Calculated properties

| formula | theory | remark | migration energy of the substitutional nickel–rhodium vacancy complex [eV] |
|---|---|---|---|
| Ni diffusion in bulk Rh | RPBE | the same calculation in r2SCAN missed its lab check | 1.52 |